DFT results

1. KMnTaCl7 (space group P42/mmc): r2SCAN+rVV10 largest altermagnetic splitting 0.11 eV, mean altermagnetic splitting 0.041 eV, lead of the best altermagnetic order over the best other 6.3 meV per magnetic atom